Calculated properties

Q: What does DFT-r2SCAN give for Ca₂RuPt₃Si₄ in P4̄m2?
A: The C11 is 224 GPa, the C12 is 104 GPa, the C13 is 110 GPa, the C33 is 210 GPa, the C44 is 61.4 GPa and the C66 is 75.0 GPa.

Q: What does DFT-r2SCAN give for Sc₆BiSb₂As₃ in C2/m?
A: The C44 is 69.3 GPa, the C55 is 40.1 GPa, the C66 is 39.2 GPa, the C15 is 14.0 GPa, the C25 is -9.2 GPa and the C35 is -8.1 GPa.

Q: What does r2SCAN+U give for cobalt(III) phosphate in Pna2₁?
A: The incompressibility is 15 GPa.

Q: What does DFT-r2SCAN give for DyNi₄Si in Cmmm?
A: The imaginary dielectric function ε_2 (interband only) at 0.5 eV is 96, the imaginary dielectric function ε_2 (interband only) at 0.75 eV is 64, the imaginary dielectric function ε_2 (interband only) at 1 eV is 42, the imaginary dielectric function ε_2 (interband only) at 1.25 eV is 34, the imaginary dielectric function ε_2 (interband only) at 1.5 eV is 25 and the imaginary dielectric function ε_2 (interband only) at 2 eV is 17.

Q: What does DFT-r2SCAN give for BaAg₄Al₉ in I4/mcm?
A: The real relative permittivity (n² − k²) at 633 nm is -13 and the Im(ε) at 633 nm is 25.

Task: estimate the r2SCAN+U result for BaVF₅ in C2/c.
Answer: number of 5p electrons per barium atom in filled states 5.9, DOS-weighted average of E − E_VBM over occupied Ba 5p states -11.56 eV, number of 3d electrons per vanadium atom in filled states 2.9, DOS-weighted average of E − E_VBM over occupied V 3d states -2.32 eV, number of 2p electrons per fluorine atom in filled states 5.7 and DOS-weighted average of E − E_VBM over occupied F 2p states -4.57 eV

Q: What does DFT-r2SCAN give for Ta₃SbS₈ in P6₃mc?
A: The reflectance at 450 nm is 35 %, the reflectance at 550 nm is 30 %, the reflectance at 633 nm is 37 % and the reflectance at 650 nm is 36 %.

Task: estimate the DFT-r2SCAN result for ZrAgGaAl in Pmmm.
Answer: Zr 4d partial density of states at the Fermi level per eV per Zr atom 0.79, Ag 4d partial density of states at the Fermi level per eV per Ag atom 0.069, Ga 4s partial density of states at the Fermi level per eV per Ga atom 0.010, Ga 4p partial density of states at the Fermi level per eV per Ga atom 0.17 and Al 3p partial density of states at the Fermi level per eV per Al atom 0.18

Q: What does DFT-r2SCAN give for BaCaZrSnO₆ in F4̄3m?
A: The number of 5p electrons per tin atom in filled states is 0.9, the DOS-weighted average of E − E_VBM over occupied Sn 5p states is -3.75 eV, the number of 2p electrons per oxygen atom in filled states is 5.1 and the DOS-weighted average of E − E_VBM over occupied O 2p states is -1.81 eV.

Task: estimate the r2SCAN+U result for Ce2PuO4Se in P4/mmm.
Answer: electron effective mass for density of states calculations 13 m₀, N_c at 300 K 1.2e+21 per cm³, energy separation to the next conduction band of the same spin 0.00 eV, valence-band hole effective mass 6.5 m₀, m*_DOS,h 8.8 m₀ and effective density of states in the valence band at 300 K 6.6e+20 per cm³

Q: What does DFT-r2SCAN give for Ba₃AgRu₂O₉ in P3̄m1?
A: The atomic volume is 14.0 A^3/atom.

Task: estimate the DFT-r2SCAN result for Ti2IrPt in P4/mmm.
Answer: absolute local spin moment on Ti including SOC 0.42 μ_B